DFT results

Formula & Symmetry & Case & Theory & Result \\
\hline
NiAs-type TiSb & - & - & r2SCAN & L* (CIELAB colour) 74; CIELAB red-green coordinate a* -2; b* (CIELAB color) 1; C* 2 \\
MnPtCu2 & P4/mmm & - & r2SCAN & real part of the dielectric constant at a wavelength of 633 nm -7.3; optical dielectric constant (imaginary part, 633 nm) 33 \\
Sc3PtGa2Al3 & P-62m & - & r2SCAN & Fermi-level density of states 0.24 per eV per atom \\
ZrNb$_2$Ru$_3$ & Cmmm & - & r2SCAN & Fermi-level density of states 0.95 per eV per atom \\
Mn$_3$Ti$_3$Te$_2$O$_{16}$ & Cm & - & HSE06 & maximum magnitude of the atomic-sphere moment μ(Mn) 4.12 μB \\
RuOF$_2$ & Pca2$_1$ & 99Ru Mössbauer spectrum & r2SCAN+rVV10 & Ru isomer shift δ (vs. Ru metal) -0.32 mm/s; quadrupole coupling eQV_zz at the Ru site 0.70 mm/s; zz component of the Ru electric-field-gradient tensor in its principal axis system 9.06 ×10²¹ V/m²; asymmetry parameter of the electric field gradient at Ru 0.27 \\
Ba3Ca2Bi3 & P63/mcm & - & r2SCAN+rVV10 & magnetisation μ$_{0M}$ 0.037 T \\
Pt4CuZn & P4/mmm & - & r2SCAN & orbital-resolved DOS at E$_F$ for Pt 5d (eV⁻¹ per Pt atom) 0.68; orbital-resolved DOS at E$_F$ for Cu 3d (eV⁻¹ per Cu atom) 0.42; orbital-resolved DOS at E$_F$ for Zn 3d (eV⁻¹ per Zn atom) 0.013 \\
Bi2CrO6 & Aea2 & - & r2SCAN & calculated lowest direct bandgap including spin-orbit interaction 1.89 eV \\
MgPaI$_6$ & C2/m & - & r2SCAN+rVV10 & formation energy per atom -1.13 eV per atom \\
TaRu4Ga3 & I4/mmm & - & r2SCAN & orbital-resolved DOS at E$_F$ for Ta 5d (eV⁻¹ per Ta atom) 0.18; orbital-resolved DOS at E$_F$ for Ru 4d (eV⁻¹ per Ru atom) 0.72; orbital-resolved DOS at E$_F$ for Ga 4s (eV⁻¹ per Ga atom) 0.021; orbital-resolved DOS at E$_F$ for Ga 4p (eV⁻¹ per Ga atom) 0.11 \\
BaMg$_2$BiSb & P3m1 & - & r2SCAN+rVV10 & electron effective mass for density of states calculations 1.3 m0; N$_C$ (300 K) 3.7e+19 cm^-3; energy distance from the lowest conduction band to the next 1.33 eV; valence-band hole effective mass 0.43 m0; hole DOS effective mass 0.85 m0; effective valence band density of states (300 K) 2e+19 cm^-3 \\
Hf$_2$NiPdCu$_2$Al$_2$ & P$\bar{4}$m2 & - & r2SCAN & width of the hyperbolic frequency range 0.00 eV; avg. Im ε$_{inter}$ for λ from 800 to 2500 nm 31 \\
Mg$_2$Ag$_3$Ga$_3$ & Pmmm & - & r2SCAN & minimum Ga–Ga interatomic distance 2.87 Å; Mg–Ag nearest-neighbor distance 2.88 Å; Ag–Ga nearest-neighbor distance 2.90 Å \\
monoclinic Ra₂Cu₂US₅ & C2/m & - & r2SCAN shifted to the HSE06 gap & real part of the refractive index at 589 nm with the electric field 16° off the a axis 2.53; refractive index (589 nm, 10° from c) 2.79; index of refraction along b at a wavelength of 589 nm 3.10 \\
KMgVF6 & Imma & - & r2SCAN+U & cell volume per atom 15.0 Å^3/atom \\
Sr2HfS4 & Pbam & - & r2SCAN+rVV10 shifted to the HSE06 gap & real part of the refractive index for E ∥ a at 589 nm 2.44; index of refraction along b at a wavelength of 589 nm 2.47; refractive index at 589 nm for light polarized along c 2.59 \\
Cs2Fe(CO3)2 & C2/m & - & r2SCAN+U & electron effective mass for density of states calculations 11 m0; N$_C$ (300 K) 8.9e+20 cm^-3; gap to the next-higher conduction band in the same spin channel 0.04 eV; valence-band hole effective mass 7.7 m0; hole DOS effective mass 11 m0; effective valence band density of states (300 K) 9.6e+20 cm^-3 \\
TaF$_5$ & C2/m & - & r2SCAN + spin-orbit coupling & valence-band spin splitting Δ$_v$ 0.00 meV; valence-band spin-splitting constant 0.00 eV Å; spin splitting of the conduction band 0.00 meV; spin-splitting strength α in the conduction band 0.00 eV Å \\
cubic Rb$_2$TeI$_6$ & - & - & r2SCAN+rVV10 & mean net atomic charge of Rb from Bader analysis 0.87 e; mean net atomic charge of Te from Bader analysis 0.91 e; mean net atomic charge of I from Bader analysis -0.44 e \\
Co$_3$(AsO$_4$)$_2$ & P2$_1$/c & - & r2SCAN+U & K$_0$ 123 GPa \\
PbFe$_3$(PO$_4$)(SO$_4$)(OH)$_6$ & R3m & - & r2SCAN+U & K/G 1.55; longitudinal acoustic velocity 5.62 km/s; v$_t$ 3.31 km/s; Debye sound velocity v$_D$ 3.66 km/s; characteristic Debye temperature Θ 507 K; theoretical minimum κ$_L$ 1.5 W/(m K) \\
Zr3TaNi2 & Fmm2 & - & r2SCAN & cell volume per atom 17.4 Å^3/atom \\
MnP$_4$O$_{11}$ & P$\bar{1}$ & - & r2SCAN+U & conduction-band effective mass 0.55 m0 \\
MgNi$_6$Al$_3$ & P2$_1$/m & - & r2SCAN & zz component of the Mg electric-field-gradient tensor in its principal axis system 0.34 ×10²¹ V/m²; asymmetry parameter of the electric field gradient at Mg 0.40; unsigned quadrupole coupling constant (QCC) of Mg 1.64 MHz; max. NQR freq. (Mg) 0.478 MHz \\
CsGaSnTe3 & Cmcm & - & r2SCAN+rVV10 & volume-normalized absorption cross section of a small nanosphere in water (400–700 nm) 6.9 μm²/μm³; volume-normalized absorption cross section of a small nanosphere in water (700–1350 nm) 2.6 μm²/μm³ \\
CdSn$_2$O$_2$BrCl & Cm & - & r2SCAN+rVV10 & zz component of the Cl electric-field-gradient tensor in its principal axis system -3.36 ×10²¹ V/m²; asymmetry parameter of the electric field gradient at Cl 0.43; unsigned quadrupole coupling constant (QCC) of Cl 6.64 MHz; max. NQR freq. (Cl) 3.42 MHz \\
Hf$_2$Pt$_2$Sn & P4/mbm & - & r2SCAN & volume-normalized absorption cross section of a small nanosphere in water (400–700 nm) 13 μm²/μm³; volume-normalized absorption cross section of a small nanosphere in water (700–1350 nm) 3.7 μm²/μm³ \\
SnP2 & Cmmm & - & r2SCAN & volume-normalized absorption cross section of a small nanosphere in water (400–700 nm) 17 μm²/μm³; volume-normalized absorption cross section of a small nanosphere in water (700–1350 nm) 9.1 μm²/μm³ \\
RbMnBr3 & P63cm & - & HSE06 & calculated direct band gap 4.74 eV \\
Ni$_5$Ga$_2$Al & I4/mmm & - & r2SCAN & Fermi-level density of states 0.50 per eV per atom \\
K$_3$CrRh$_2$Se$_6$ & C2/m & - & HSE06 & calculated direct band gap 2.07 eV \\